First-principles data

At the SevenNet-l3i5 (machine-learned potential) level, Ta5V (space group Cmmm) (+2.25% biaxial strain in the (010) plane) shows a lowest zone-center optical phonon frequency (negative if imaginary) of 70.96 cm-1. According to DFT (PBEsol), ordered Zn₀.₂Cd₀.₈Se (space group I4̄) has a formation energy from the elements of -0.59 eV atom⁻¹. According to vdW-DF-cx, TlVBr6 (space group C2/m) has a directionally averaged hole effective mass (harmonic mean) of 0.759 mₑ. According to TPSSh, half-Heusler PtScSb ((110)-plane biaxial strain: -2%) has a calculated band-gap energy of 0.82 eV. According to TASK, Ga₂AlAsO₇ (space group Cm) has a me* of 0.41 mₑ. At the HSE06+BSE level, ZrGe₂O₆ (space group P3̄1m) (shear strain of +6.75% between the [112̄0] and [0001] directions) shows an exciton binding energy (lowest direct state) of 0.543 eV, an energy of the first bright exciton of 4.793 eV and a refractive index n at 589 nm with electron-hole interaction of 2.144. According to r²SCAN+D3(BJ)-ATM, B27 TiSi has a cell volume per atom of 14.6 Å³ per atom. At the DFT (r2SCAN) level, In4SiGe3O14 (space group R-3m) shows a lowest zone-center optical phonon frequency (negative if imaginary) of -43.53 cm-1, a relative permittivity εr (electronic contribution, averaged over directions) of 4.191, an isotropically averaged refractive index n(λ → ∞) of 2.047 and a birefringence Δn (ne − no) of 0.021.